Computed values

Boltzmann equation in r²SCAN, with V's mass set to 24.3 predicts that monoclinic Mg4VO5 (space group #12) (temperature: 300, mass of: V, mass: 24.3) (remark: without scattering by spins) has an orientation-averaged phonon thermal conductivity at 300 K from the Boltzmann transport equation using r²SCAN and a modified mass for one element of 32.72 W/(m K), a r2SCAN Boltzmann-transport lattice thermal conductivity κl along the best-conducting direction at 300 K after mass substitution on one element of 35.53 W/(m K), a lowest directional κL at 300 K (r2SCAN, phonon BTE, mass of one element altered) of 27.97 W/(m K), a lattice thermal conductivity anisotropy κ_max/κ_min at 300 K with one element's mass changed (BTE, r2SCAN) of 1.27, a direction-averaged κL at 300 K without isotope scattering (r2SCAN phonon BTE, modified atomic mass for one element) of 35.63 W/(m K) and a lattice thermal conductivity along the a axis at 300 K from the Boltzmann transport equation in r2SCAN with the atomic mass of one element changed of 33.70 W/(m K).
Boltzmann equation in r²SCAN, with Be's mass set to 65.4 gives orthorhombic ZnBeO2 (space group #33) (temperature: 300, mass of: Be, mass: 65.4) an orientation-averaged phonon thermal conductivity at 300 K from the Boltzmann transport equation using r²SCAN and a modified mass for one element of 25.39 W/(m K), a r2SCAN Boltzmann-transport lattice thermal conductivity κl along the best-conducting direction at 300 K after mass substitution on one element of 27.60 W/(m K), a lowest directional κL at 300 K (r2SCAN, phonon BTE, mass of one element altered) of 22.15 W/(m K), a lattice thermal conductivity anisotropy κ_max/κ_min at 300 K with one element's mass changed (BTE, r2SCAN) of 1.25, a direction-averaged κL at 300 K without isotope scattering (r2SCAN phonon BTE, modified atomic mass for one element) of 26.26 W/(m K) and a mean relative phonon linewidth at 300 K (BTE, r2SCAN, one element's mass changed) of 1.20 %.
Boltzmann equation in r²SCAN, with O's mass set to 26 predicts that orthorhombic Li2Cd5O5 (space group #38) (temperature: 300, mass of: O, mass: 26.0) (remark: without scattering by electrons; metallic, and in good metals electrons carry most of the heat; the lattice part leaves out scattering by electrons, so may be too high) has an orientation-averaged phonon thermal conductivity at 300 K from the Boltzmann transport equation using r²SCAN and a modified mass for one element of 3.21 W/(m K), a r2SCAN Boltzmann-transport lattice thermal conductivity κl along the best-conducting direction at 300 K after mass substitution on one element of 4.21 W/(m K), a lowest directional κL at 300 K (r2SCAN, phonon BTE, mass of one element altered) of 1.59 W/(m K), a lattice thermal conductivity anisotropy κ_max/κ_min at 300 K with one element's mass changed (BTE, r2SCAN) of 2.65, a direction-averaged κL at 300 K without isotope scattering (r2SCAN phonon BTE, modified atomic mass for one element) of 3.24 W/(m K) and a lattice thermal conductivity along the a axis at 300 K from the Boltzmann transport equation in r2SCAN with the atomic mass of one element changed of 4.21 W/(m K).
Boltzmann equation in r²SCAN, with Cd's mass set to 65.4 gives CdGeN2 (space group Pna21) (temperature: 300, mass of: Cd, mass: 65.4) an orientation-averaged phonon thermal conductivity at 300 K from the Boltzmann transport equation using r²SCAN and a modified mass for one element of 33.03 W/(m K), a r2SCAN Boltzmann-transport lattice thermal conductivity κl along the best-conducting direction at 300 K after mass substitution on one element of 35.01 W/(m K), a lowest directional κL at 300 K (r2SCAN, phonon BTE, mass of one element altered) of 30.21 W/(m K), a lattice thermal conductivity anisotropy κ_max/κ_min at 300 K with one element's mass changed (BTE, r2SCAN) of 1.16, a direction-averaged κL at 300 K without isotope scattering (r2SCAN phonon BTE, modified atomic mass for one element) of 34.31 W/(m K) and a mean relative phonon linewidth at 300 K (BTE, r2SCAN, one element's mass changed) of 0.80 %.
Boltzmann equation in r²SCAN, with Al's mass set to 69.7 gives orthorhombic BiAlO3 (space group #54) (temperature: 300, mass of: Al, mass: 69.7) an orientation-averaged phonon thermal conductivity at 300 K from the Boltzmann transport equation using r²SCAN and a modified mass for one element of 4.12 W/(m K), a r2SCAN Boltzmann-transport lattice thermal conductivity κl along the best-conducting direction at 300 K after mass substitution on one element of 5.46 W/(m K), a lowest directional κL at 300 K (r2SCAN, phonon BTE, mass of one element altered) of 2.61 W/(m K), a lattice thermal conductivity anisotropy κ_max/κ_min at 300 K with one element's mass changed (BTE, r2SCAN) of 2.09, a direction-averaged κL at 300 K without isotope scattering (r2SCAN phonon BTE, modified atomic mass for one element) of 4.13 W/(m K) and a mean relative phonon linewidth at 300 K (BTE, r2SCAN, one element's mass changed) of 2.03 %.
Boltzmann equation in r²SCAN, with Sn's mass set to 28.1 gives tetragonal Li2ZnSnTe4 (space group #121) (temperature: 300, mass of: Sn, mass: 28.1) an orientation-averaged phonon thermal conductivity at 300 K from the Boltzmann transport equation using r²SCAN and a modified mass for one element of 5.69 W/(m K), a r2SCAN Boltzmann-transport lattice thermal conductivity κl along the best-conducting direction at 300 K after mass substitution on one element of 6.92 W/(m K), a lowest directional κL at 300 K (r2SCAN, phonon BTE, mass of one element altered) of 3.21 W/(m K), a lattice thermal conductivity anisotropy κ_max/κ_min at 300 K with one element's mass changed (BTE, r2SCAN) of 2.16, a direction-averaged κL at 300 K without isotope scattering (r2SCAN phonon BTE, modified atomic mass for one element) of 5.91 W/(m K) and a mean relative phonon linewidth at 300 K (BTE, r2SCAN, one element's mass changed) of 1.14 %.
Boltzmann equation in r²SCAN+rVV10, with Tl's mass set to 85.5 gives tetragonal Tl2HgSnTe4 (space group #121) (temperature: 300, mass of: Tl, mass: 85.5) an orientation-averaged phonon thermal conductivity at 300 K from the Boltzmann transport equation using r²SCAN and a modified mass for one element of 0.39 W/(m K), a r2SCAN Boltzmann-transport lattice thermal conductivity κl along the best-conducting direction at 300 K after mass substitution on one element of 0.53 W/(m K), a lowest directional κL at 300 K (r2SCAN, phonon BTE, mass of one element altered) of 0.32 W/(m K), a lattice thermal conductivity anisotropy κ_max/κ_min at 300 K with one element's mass changed (BTE, r2SCAN) of 1.67, a direction-averaged κL at 300 K without isotope scattering (r2SCAN phonon BTE, modified atomic mass for one element) of 0.39 W/(m K) and a mean relative phonon linewidth at 300 K (BTE, r2SCAN, one element's mass changed) of 7.42 %.
Boltzmann equation in r²SCAN+rVV10, with Cd's mass set to 24.3 predicts that tetragonal Cd5Se4S (space group #82) (temperature: 300, mass of: Cd, mass: 24.3) has an orientation-averaged phonon thermal conductivity at 300 K from the Boltzmann transport equation using r²SCAN and a modified mass for one element of 6.43 W/(m K), a r2SCAN Boltzmann-transport lattice thermal conductivity κl along the best-conducting direction at 300 K after mass substitution on one element of 6.80 W/(m K), a lowest directional κL at 300 K (r2SCAN, phonon BTE, mass of one element altered) of 5.67 W/(m K), a lattice thermal conductivity anisotropy κ_max/κ_min at 300 K with one element's mass changed (BTE, r2SCAN) of 1.20, a direction-averaged κL at 300 K without isotope scattering (r2SCAN phonon BTE, modified atomic mass for one element) of 6.55 W/(m K) and a mean relative phonon linewidth at 300 K (BTE, r2SCAN, one element's mass changed) of 2.01 %.
Boltzmann equation in r²SCAN, with Sr's mass set to 200 gives cubic SrNd2O4 (space group #227) (temperature: 300, mass of: Sr, mass: 200.0) an orientation-averaged phonon thermal conductivity at 300 K from the Boltzmann transport equation using r²SCAN and a modified mass for one element of 9.72 W/(m K), a r2SCAN Boltzmann-transport lattice thermal conductivity κl along the best-conducting direction at 300 K after mass substitution on one element of 9.72 W/(m K), a lowest directional κL at 300 K (r2SCAN, phonon BTE, mass of one element altered) of 9.72 W/(m K), a lattice thermal conductivity anisotropy κ_max/κ_min at 300 K with one element's mass changed (BTE, r2SCAN) of 1.00, a direction-averaged κL at 300 K without isotope scattering (r2SCAN phonon BTE, modified atomic mass for one element) of 9.83 W/(m K) and a mean relative phonon linewidth at 300 K (BTE, r2SCAN, one element's mass changed) of 2.25 %.
Boltzmann equation in r²SCAN, with Cd's mass set to 200.6 predicts that monoclinic Hg2CdS3 (space group #9) (temperature: 300, mass of: Cd, mass: 200.6) has an orientation-averaged phonon thermal conductivity at 300 K from the Boltzmann transport equation using r²SCAN and a modified mass for one element of 0.70 W/(m K), a r2SCAN Boltzmann-transport lattice thermal conductivity κl along the best-conducting direction at 300 K after mass substitution on one element of 0.78 W/(m K), a lowest directional κL at 300 K (r2SCAN, phonon BTE, mass of one element altered) of 0.64 W/(m K), a lattice thermal conductivity anisotropy κ_max/κ_min at 300 K with one element's mass changed (BTE, r2SCAN) of 1.23, a direction-averaged κL at 300 K without isotope scattering (r2SCAN phonon BTE, modified atomic mass for one element) of 0.70 W/(m K) and a mean relative phonon linewidth at 300 K (BTE, r2SCAN, one element's mass changed) of 7.11 %.
Boltzmann equation in r²SCAN, with Hg's mass set to 69.7 gives tetragonal MgHgSe2 (space group #122) (temperature: 300, mass of: Hg, mass: 69.7) an orientation-averaged phonon thermal conductivity at 300 K from the Boltzmann transport equation using r²SCAN and a modified mass for one element of 1.39 W/(m K), a r2SCAN Boltzmann-transport lattice thermal conductivity κl along the best-conducting direction at 300 K after mass substitution on one element of 1.42 W/(m K), a lowest directional κL at 300 K (r2SCAN, phonon BTE, mass of one element altered) of 1.38 W/(m K), a lattice thermal conductivity anisotropy κ_max/κ_min at 300 K with one element's mass changed (BTE, r2SCAN) of 1.03, a direction-averaged κL at 300 K without isotope scattering (r2SCAN phonon BTE, modified atomic mass for one element) of 1.41 W/(m K) and a mean relative phonon linewidth at 300 K (BTE, r2SCAN, one element's mass changed) of 3.68 %.
Boltzmann equation in r²SCAN, with Hf's mass set to 91.2 predicts that cubic Hf3Ni3Sb4 (space group #220) (temperature: 300, mass of: Hf, mass: 91.2) has an orientation-averaged phonon thermal conductivity at 300 K from the Boltzmann transport equation using r²SCAN and a modified mass for one element of 3.67 W/(m K), a r2SCAN Boltzmann-transport lattice thermal conductivity κl along the best-conducting direction at 300 K after mass substitution on one element of 3.67 W/(m K), a lowest directional κL at 300 K (r2SCAN, phonon BTE, mass of one element altered) of 3.67 W/(m K), a lattice thermal conductivity anisotropy κ_max/κ_min at 300 K with one element's mass changed (BTE, r2SCAN) of 1.00, a direction-averaged κL at 300 K without isotope scattering (r2SCAN phonon BTE, modified atomic mass for one element) of 3.86 W/(m K) and a mean relative phonon linewidth at 300 K (BTE, r2SCAN, one element's mass changed) of 0.84 %.
Boltzmann equation in r²SCAN, with Zr's mass set to 47.9 gives cubic Zr3SiO8 (space group #215) (temperature: 300, grain: 20, mass of: Zr, mass: 47.9) an orientation-averaged phonon thermal conductivity at 300 K from the Boltzmann transport equation using r²SCAN and a modified mass for one element of 8.32 W/(m K), a r2SCAN Boltzmann-transport lattice thermal conductivity κl along the best-conducting direction at 300 K after mass substitution on one element of 8.32 W/(m K), a lowest directional κL at 300 K (r2SCAN, phonon BTE, mass of one element altered) of 8.32 W/(m K), a lattice thermal conductivity anisotropy κ_max/κ_min at 300 K with one element's mass changed (BTE, r2SCAN) of 1.00, a direction-averaged κL at 300 K without isotope scattering (r2SCAN phonon BTE, modified atomic mass for one element) of 8.38 W/(m K) and a mean relative phonon linewidth at 300 K (BTE, r2SCAN, one element's mass changed) of 1.55 %.
Boltzmann equation in r²SCAN, with Ge's mass set to 118.7 gives tetragonal Ga2GeTe (space group #122) (temperature: 300, mass of: Ge, mass: 118.7) an orientation-averaged phonon thermal conductivity at 300 K from the Boltzmann transport equation using r²SCAN and a modified mass for one element of 10.45 W/(m K), a r2SCAN Boltzmann-transport lattice thermal conductivity κl along the best-conducting direction at 300 K after mass substitution on one element of 10.80 W/(m K), a lowest directional κL at 300 K (r2SCAN, phonon BTE, mass of one element altered) of 9.76 W/(m K), a lattice thermal conductivity anisotropy κ_max/κ_min at 300 K with one element's mass changed (BTE, r2SCAN) of 1.11, a direction-averaged κL at 300 K without isotope scattering (r2SCAN phonon BTE, modified atomic mass for one element) of 10.79 W/(m K) and a mean relative phonon linewidth at 300 K (BTE, r2SCAN, one element's mass changed) of 0.80 %.
Boltzmann equation in r²SCAN, with Sn's mass set to 72.6 gives monoclinic Cd2Sn2AsP3 (space group #5) (temperature: 300, mass of: Sn, mass: 72.6) an orientation-averaged phonon thermal conductivity at 300 K from the Boltzmann transport equation using r²SCAN and a modified mass for one element of 9.74 W/(m K), a r2SCAN Boltzmann-transport lattice thermal conductivity κl along the best-conducting direction at 300 K after mass substitution on one element of 10.45 W/(m K), a lowest directional κL at 300 K (r2SCAN, phonon BTE, mass of one element altered) of 9.11 W/(m K), a lattice thermal conductivity anisotropy κ_max/κ_min at 300 K with one element's mass changed (BTE, r2SCAN) of 1.15, a direction-averaged κL at 300 K without isotope scattering (r2SCAN phonon BTE, modified atomic mass for one element) of 9.94 W/(m K) and a mean relative phonon linewidth at 300 K (BTE, r2SCAN, one element's mass changed) of 0.84 %.
Boltzmann equation in r²SCAN, with Zn's mass set to 24.3 predicts that clinopyroxene zinc metasilicate (space group #15) (temperature: 300, mass of: Zn, mass: 24.3) has an orientation-averaged phonon thermal conductivity at 300 K from the Boltzmann transport equation using r²SCAN and a modified mass for one element of 4.34 W/(m K), a r2SCAN Boltzmann-transport lattice thermal conductivity κl along the best-conducting direction at 300 K after mass substitution on one element of 7.53 W/(m K), a lowest directional κL at 300 K (r2SCAN, phonon BTE, mass of one element altered) of 2.61 W/(m K), a lattice thermal conductivity anisotropy κ_max/κ_min at 300 K with one element's mass changed (BTE, r2SCAN) of 2.88, a direction-averaged κL at 300 K without isotope scattering (r2SCAN phonon BTE, modified atomic mass for one element) of 4.36 W/(m K) and a mean relative phonon linewidth at 300 K (BTE, r2SCAN, one element's mass changed) of 2.83 %.
Boltzmann equation in r²SCAN, with K's mass set to 133 predicts that monoclinic KBiO2 (space group #15) (temperature: 300, grain: 20, mass of: K, mass: 133.0) has an orientation-averaged phonon thermal conductivity at 300 K from the Boltzmann transport equation using r²SCAN and a modified mass for one element of 2.37 W/(m K), a r2SCAN Boltzmann-transport lattice thermal conductivity κl along the best-conducting direction at 300 K after mass substitution on one element of 3.82 W/(m K), a lowest directional κL at 300 K (r2SCAN, phonon BTE, mass of one element altered) of 1.21 W/(m K), a lattice thermal conductivity anisotropy κ_max/κ_min at 300 K with one element's mass changed (BTE, r2SCAN) of 3.17, a direction-averaged κL at 300 K without isotope scattering (r2SCAN phonon BTE, modified atomic mass for one element) of 2.37 W/(m K) and a mean relative phonon linewidth at 300 K (BTE, r2SCAN, one element's mass changed) of 3.92 %.
Boltzmann equation in r²SCAN+rVV10, with Hg's mass set to 65.4 predicts that HgCd3Te4 (space group I-42m) (temperature: 300, mass of: Hg, mass: 65.4) has an orientation-averaged phonon thermal conductivity at 300 K from the Boltzmann transport equation using r²SCAN and a modified mass for one element of 2.23 W/(m K), a r2SCAN Boltzmann-transport lattice thermal conductivity κl along the best-conducting direction at 300 K after mass substitution on one element of 2.30 W/(m K), a lowest directional κL at 300 K (r2SCAN, phonon BTE, mass of one element altered) of 2.20 W/(m K), a lattice thermal conductivity anisotropy κ_max/κ_min at 300 K with one element's mass changed (BTE, r2SCAN) of 1.04, a direction-averaged κL at 300 K without isotope scattering (r2SCAN phonon BTE, modified atomic mass for one element) of 2.24 W/(m K) and a mean relative phonon linewidth at 300 K (BTE, r2SCAN, one element's mass changed) of 3.60 %.
Boltzmann equation in r²SCAN, with Al's mass set to 69.7 gives chalcopyrite copper aluminium disulphide (temperature: 300, mass of: Al, mass: 69.7) an orientation-averaged phonon thermal conductivity at 300 K from the Boltzmann transport equation using r²SCAN and a modified mass for one element of 9.77 W/(m K), a r2SCAN Boltzmann-transport lattice thermal conductivity κl along the best-conducting direction at 300 K after mass substitution on one element of 10.21 W/(m K), a lowest directional κL at 300 K (r2SCAN, phonon BTE, mass of one element altered) of 9.54 W/(m K), a lattice thermal conductivity anisotropy κ_max/κ_min at 300 K with one element's mass changed (BTE, r2SCAN) of 1.07, a direction-averaged κL at 300 K without isotope scattering (r2SCAN phonon BTE, modified atomic mass for one element) of 9.81 W/(m K) and a mean relative phonon linewidth at 300 K (BTE, r2SCAN, one element's mass changed) of 3.17 %.
Boltzmann equation in r²SCAN, with Ga's mass set to 27 predicts that monoclinic gallium orthotantalate (GaTaO4) (space group #12) (temperature: 300, mass of: Ga, mass: 27.0) has an orientation-averaged phonon thermal conductivity at 300 K from the Boltzmann transport equation using r²SCAN and a modified mass for one element of 10.55 W/(m K), a r2SCAN Boltzmann-transport lattice thermal conductivity κl along the best-conducting direction at 300 K after mass substitution on one element of 13.65 W/(m K), a lowest directional κL at 300 K (r2SCAN, phonon BTE, mass of one element altered) of 8.31 W/(m K), a lattice thermal conductivity anisotropy κ_max/κ_min at 300 K with one element's mass changed (BTE, r2SCAN) of 1.64, a direction-averaged κL at 300 K without isotope scattering (r2SCAN phonon BTE, modified atomic mass for one element) of 10.56 W/(m K) and a mean relative phonon linewidth at 300 K (BTE, r2SCAN, one element's mass changed) of 2.50 %.
Boltzmann equation in r²SCAN, with H's mass set to 16 predicts that orthorhombic PrGeH (space group #63) (temperature: 300, mass of: H, mass: 16.0) (remark: without scattering by electrons; metallic, and in good metals electrons carry most of the heat; the lattice part leaves out scattering by electrons, so may be too high) has an orientation-averaged phonon thermal conductivity at 300 K from the Boltzmann transport equation using r²SCAN and a modified mass for one element of 8.52 W/(m K), a r2SCAN Boltzmann-transport lattice thermal conductivity κl along the best-conducting direction at 300 K after mass substitution on one element of 10.98 W/(m K), a lowest directional κL at 300 K (r2SCAN, phonon BTE, mass of one element altered) of 5.62 W/(m K), a lattice thermal conductivity anisotropy κ_max/κ_min at 300 K with one element's mass changed (BTE, r2SCAN) of 1.95, a direction-averaged κL at 300 K without isotope scattering (r2SCAN phonon BTE, modified atomic mass for one element) of 8.70 W/(m K) and a lattice thermal conductivity along the a axis at 300 K from the Boltzmann transport equation in r2SCAN with the atomic mass of one element changed of 8.96 W/(m K).
Boltzmann equation in r²SCAN+rVV10, with Ga's mass set to 114.8 gives tetragonal GaSn2Sb (space group #122) (temperature: 300, mass of: Ga, mass: 114.8) (remark: without scattering by electrons; metallic, and in good metals electrons carry most of the heat; the lattice part leaves out scattering by electrons, so may be too high) an orientation-averaged phonon thermal conductivity at 300 K from the Boltzmann transport equation using r²SCAN and a modified mass for one element of 12.06 W/(m K), a r2SCAN Boltzmann-transport lattice thermal conductivity κl along the best-conducting direction at 300 K after mass substitution on one element of 12.36 W/(m K), a lowest directional κL at 300 K (r2SCAN, phonon BTE, mass of one element altered) of 11.47 W/(m K), a lattice thermal conductivity anisotropy κ_max/κ_min at 300 K with one element's mass changed (BTE, r2SCAN) of 1.08, a direction-averaged κL at 300 K without isotope scattering (r2SCAN phonon BTE, modified atomic mass for one element) of 12.34 W/(m K) and a lattice thermal conductivity along the a axis at 300 K from the Boltzmann transport equation in r2SCAN with the atomic mass of one element changed of 12.36 W/(m K).
Boltzmann equation in r²SCAN+rVV10, with Sr's mass set to 40.1 predicts that Sr2Ca2As2O (space group I4/mmm) (temperature: 300, mass of: Sr, mass: 40.1) has an orientation-averaged phonon thermal conductivity at 300 K from the Boltzmann transport equation using r²SCAN and a modified mass for one element of 5.25 W/(m K), a r2SCAN Boltzmann-transport lattice thermal conductivity κl along the best-conducting direction at 300 K after mass substitution on one element of 5.98 W/(m K), a lowest directional κL at 300 K (r2SCAN, phonon BTE, mass of one element altered) of 3.79 W/(m K), a lattice thermal conductivity anisotropy κ_max/κ_min at 300 K with one element's mass changed (BTE, r2SCAN) of 1.58, a direction-averaged κL at 300 K without isotope scattering (r2SCAN phonon BTE, modified atomic mass for one element) of 5.28 W/(m K) and a mean relative phonon linewidth at 300 K (BTE, r2SCAN, one element's mass changed) of 1.42 %.
Boltzmann equation in r²SCAN+rVV10, with Be's mass set to 112.4 gives tetragonal Cu2BeSiTe4 (space group #121) (temperature: 300, mass of: Be, mass: 112.4) an orientation-averaged phonon thermal conductivity at 300 K from the Boltzmann transport equation using r²SCAN and a modified mass for one element of 10.02 W/(m K), a r2SCAN Boltzmann-transport lattice thermal conductivity κl along the best-conducting direction at 300 K after mass substitution on one element of 10.50 W/(m K), a lowest directional κL at 300 K (r2SCAN, phonon BTE, mass of one element altered) of 9.06 W/(m K), a lattice thermal conductivity anisotropy κ_max/κ_min at 300 K with one element's mass changed (BTE, r2SCAN) of 1.16, a direction-averaged κL at 300 K without isotope scattering (r2SCAN phonon BTE, modified atomic mass for one element) of 10.25 W/(m K) and a mean relative phonon linewidth at 300 K (BTE, r2SCAN, one element's mass changed) of 0.92 %.